formula & system & method & O-Te-O angle [degrees] \\
\hline
gaseous TeO2F2⁺ & doublet, cation of: difluorodioxotellurium & ωB97X-D3(BJ) & 119 \\
gaseous TeO2Br2⁺ & doublet, cation of: dibromodioxotellurium & ωB97X-D3(BJ) & 112 \\